Computed values

Within r2SCAN on HSE06 geometries, Cu on the Si site in alpha-quartz silicon(IV) oxide (space group No. 154) (charge 0, spin 3/2, about C2 symmetry, nucleus: Si with 4 O at 1.61 Å, 5.84 Å from the atom with the most spin, mean of 2 alike) is found to have a site spin magnetisation (Voronoi-cell integration) of 0.001 electrons. Within HSE06, a pair made of antisite Si on the N sublattice and the N vacancy in beta-trisilicon tetranitride (charge -3, spin 1/2, on the N site with 3 Si at a mean 1.74 Å and the N site with 3 Si at a mean 1.74 Å, about C1 symmetry, nucleus: Si with 2 N at 1.79 to 1.83 Å and 2 Si at 2.18 to 2.34 Å, 2.34 Å from the atom with the most spin) is found to have a site spin magnetisation (Voronoi-cell integration) of 0.183 electrons, a s-orbital spin population in the atom's PAW sphere of 0.010 electrons, an integrated p spin density inside the atomic PAW sphere of 0.035 electrons and an atomic d spin population ρ_d (PAW sphere) of 0.018 electrons. Within r2SCAN on HSE06 geometries, an interstitial Zn atom in elemental silicon (Si) (charge +1, spin 1/2, about Td symmetry, nucleus: Si with 4 Si at 2.36 to 2.42 Å and 1 Zn at 2.47 Å, 2.47 Å from the atom with the most spin, mean of 4 alike) (remark: probably depends on the cell's size) is found to have a site spin magnetisation (Voronoi-cell integration) of 0.024 electrons. Within r2SCAN on HSE06 geometries, a pair made of the Si vacancy and an interstitial H atom in sinoite (disilicon dinitride oxide) (charge -2, spin 1/2, about C1 symmetry, nucleus: Si with 1 O at 1.63 Å and 3 N at 1.70 to 1.75 Å, 1.7 Å from the atom with the most spin) is found to have a site spin magnetisation (Voronoi-cell integration) of 0.013 electrons. A germanium–silicon divacancy in zinc blende Si0.5Ge0.5 (space group No. 216) (an ordered alloy, charge -3, spin 1/2, about C1 symmetry, nucleus: Ge with 3 Si at 2.42 to 2.45 Å, 3.41 Å from the atom with the most spin) was studied in HSE06 (remark: sensitive to the k-mesh), where its site spin magnetisation (Voronoi-cell integration) equals 0.125 electrons, its s-orbital spin population in the atom's PAW sphere equals 0.031 electrons, its integrated p spin density inside the atomic PAW sphere equals 0.048 electrons and its atomic d spin population ρ_d (PAW sphere) equals 0.001 electrons. C on O's site next to F on O's site in monoclinic HfO2 (space group P21/c) (charge 0, spin 1/2, on the O site with 4 Hf at a mean 2.20 Å and the O site with 3 Hf at a mean 2.08 Å, about C1 symmetry, nucleus: Hf with 6 O at 2.06 to 2.25 Å and 1 C at 2.24 Å, 2.24 Å from the atom with the most spin) was studied in DD-PBE0 on HSE06 geometries (remark: this charge is never the stable one), where its site spin magnetisation (Voronoi-cell integration) equals 0.033 electrons. Within HSE06, a vacancy of Si in 3C-SiC (space group F-43m) (3C polytype, charge +1, spin 1/2, about C2v symmetry, nucleus: Si with 4 C at 1.87 to 1.90 Å, 3.72 Å from the atom with the most spin, mean of 2 alike) (remark: a lower, rearranged state exists; the state is in doubt; may be spin-contaminated) is found to have a site spin magnetisation (Voronoi-cell integration) of -0.002 electrons, a s-orbital spin population in the atom's PAW sphere of 0.001 electrons, an integrated p spin density inside the atomic PAW sphere of 0.006 electrons and an atomic d spin population ρ_d (PAW sphere) of -0.004 electrons. Within PBEsol on HSE06 geometries, an interstitial F atom in indium gallium zinc oxide (InGaZnO4) (space group No. 10) (Ga and Zn ordered in rows, charge 0, spin 1/2, about Cs symmetry, nucleus: Zn with 4 O at 1.96 to 1.99 Å, 3.53 Å from the atom with the most spin, mean of 2 alike) is found to have a site spin magnetisation (Voronoi-cell integration) of 0.011 electrons.